r²SCAN+rVV10 predicts that a freestanding (111)-oriented ZrO2 thin film 6 cation layers thick, cut from the ferroelectric orthorhombic Pca2_1 phase (c as the polar axis, negative surface decorated with H⁺ and positive surface with OH⁻, 2 of each per 1×2 cell of area 92 Å²) (remark: not checked against measurements) has a mean distance from OH to its 2 neighboring cations at the surface with positive polarization charge of 2.25 Å and a mean Bader charge on OH bonded to 2 cations at the positive polar face of -0.70 e. r²SCAN+rVV10 predicts that a freestanding (111)-oriented Hf0.5Zr0.5O2 thin film 5 cation layers thick, cut from the ferroelectric orthorhombic Pca2_1 phase (polar axis c, Hf and Zr in alternate planes, at -1.5% biaxial strain, with 1 × (OH⁻ added on the positive face and H⁺ added on the negative face) per 44 Å² cell) (remark: not checked against measurements) has an average M–(μ_2-OH) bond length at the P− surface of 2.19 Å and a mean Bader charge of μ_2-OH on the face at the negative end of the polarization of -0.70 e.